1. cubic trinickel aluminide [Pm-3m, #221], interstitial S atom (S_i), at 1 bar S2, assuming no compound formation: PBEsol on rescaled r²SCAN geometries (remark: not checked against measurements; run without spin, though r2SCAN would give the crystal moments) log10 of the equilibrium concentration of dissolved S in atoms per host atom at 100 °C -6.8, log10 of the equilibrium concentration of dissolved S in atoms per host atom at 400 °C -6.5, log10 of the equilibrium concentration of dissolved S in atoms per host atom at 800 °C -6.3